According to DFT (r2SCAN), MnNiSi (Pnma) has a density of states within about 0.4 eV of the Fermi level of 0.344 states/eV per atom, a spin polarisation near the Fermi level of -29.10 % and a largest spin moment on one atom of 3.229 μB.
At the AM05 level, VCrW6 (Pmmm) (1 + 1 superlattice) shows a density of states within about 0.4 eV of the Fermi level of 0.500 states/eV per atom.
At the r2SCAN+SOC level, Hf2TiN (Cmmm) shows a density of states within about 0.4 eV of the Fermi level of 0.587 states/eV per atom.
According to LAK, Ti4CO2N (P4/mmm) (1 + 1 superlattice) has a density of states within about 0.4 eV of the Fermi level of 0.508 states/eV per atom.
According to OFR2, the Nb-Mo compound NbMo$_2$ (P-3m1) has a density of states within about 0.4 eV of the Fermi level of 0.557 states/eV per atom.
At the optB86b-vdW level, MgHfNbC (P2/c) (2 + 2 superlattice) shows a density of states within about 0.4 eV of the Fermi level of 0.590 states/eV per atom.
At the DFT (r2SCAN) level, the W-Ir-Pt-Ag compound W$_4$Ir$_2$PtAg (Pmm2) shows a density of states within about 0.4 eV of the Fermi level of 0.510 states/eV per atom.
At the DFT-LDA level, L12 TiPd$_3$ (Pm-3m) (remark: doubtful: the average over energy may be far from the value at the Fermi level itself, and can even change the other way) shows a density of states within about 0.4 eV of the Fermi level of 0.928 states/eV per atom.
According to vdW-DF-cx, the Ag-Cu-Co-Sn compound AgCuCoSn (Pmmm) has a density of states within about 0.4 eV of the Fermi level of 0.707 states/eV per atom.
At the hybrid DFT (HSE06) level, Gd$_4$BiSbO$_4$ (P4/mmm) (1/1 superlattice) shows a density of states within about 0.4 eV of the Fermi level of 0.118 states/eV per atom, a spin polarisation near the Fermi level of -0.94 % and a largest spin moment on one atom of 6.934 μB.
According to DFT (PBEsol), ordered NbAl$_{0.5}$Ga$_{0.5}$ (P2/c) (2/2 superlattice) has a density of states within about 0.4 eV of the Fermi level of 0.356 states/eV per atom.
According to DFT-LDA, the V-Mo-Sn compound V$_3$Mo$_3$Sn$_2$ (R32) (1/1 superlattice) has a density of states within about 0.4 eV of the Fermi level of 0.601 states/eV per atom.
At the DFT (PBEsol) level, VWNi8 (Pmmn) (2 + 2 superlattice) (remark: doubtful: the average over energy may be far from the value at the Fermi level itself, and can even change the other way) shows a density of states within about 0.4 eV of the Fermi level of 1.376 states/eV per atom.
According to DFT-LDA, Sn2CdGeSeSTe2 (Pm) (1 + 1 superlattice) has a density of states within about 0.4 eV of the Fermi level of 0.189 states/eV per atom.
At the DFT (r2SCAN) level, In4TeS (C2/m) (2 + 2 superlattice) shows a density of states within about 0.4 eV of the Fermi level of 0.285 states/eV per atom.
According to v2-sregTM, TaNbMn2Fe2 (Pmma) (2 + 2 superlattice) has a density of states within about 0.4 eV of the Fermi level of 1.393 states/eV per atom.
According to DFT (r2SCAN), ordered InSb$_{0.5}$As$_{0.5}$ (P4/nmm) (2/2 superlattice) has a density of states within about 0.4 eV of the Fermi level of 0.505 states/eV per atom.
At the DFT (PBEsol) level, the La-Ni compound LaNi (P6$_3$/mmc) (remark: doubtful) shows a density of states within about 0.4 eV of the Fermi level of 0.966 states/eV per atom.
At the DFT (r2SCAN) level, A15 V$_3$Pd shows a density of states within about 0.4 eV of the Fermi level of 1.280 states/eV per atom.
At the DFT (r2SCAN) level, CdNiSn$_2$N$_4$ (cadmium nickel tin nitride) (P222$_1$) (2/2 superlattice) shows a density of states within about 0.4 eV of the Fermi level of 0.095 states/eV per atom, a spin polarisation near the Fermi level of -53.68 % and a largest spin moment on one atom of 1.569 μB.
At the LDA (VWN) level, the Mo-Co-Ni compound Mo$_2$CoNi (I4/mmm) shows a density of states within about 0.4 eV of the Fermi level of 0.968 states/eV per atom and a largest spin moment on one atom of 0.000 μB.
According to hybrid DFT (HSE06), HfZrCSe (P-6m2) has a density of states within about 0.4 eV of the Fermi level of 0.173 states/eV per atom.
At the r2SCAN+SOC level, YLuGe2 (Pmma) (1 + 1 superlattice) shows a density of states within about 0.4 eV of the Fermi level of 0.436 states/eV per atom.
According to DFT (r2SCAN), ordered Zr$_2$Si$_{0.5}$Ge$_{0.5}$ (P4/mbm) (2/2 superlattice) has a density of states within about 0.4 eV of the Fermi level of 0.484 states/eV per atom.